diamond cubic Si [Fd-3m], B on Si's site next to interstitial Cr, charge +1, spin 2, about Cs symmetry, nucleus: Si with 1 B at 2.09 Å and 3 Si at 2.39 Å, 4.32 Å from the atom with the most spin by r2SCAN on HSE06 geometries (remark: the isotropic part lacks core polarization) -> Si-29 contact hyperfine constant -6.69 MHz, anisotropic part b of the silicon-29 hyperfine interaction (where A∥ = a + 2b) -0.15 MHz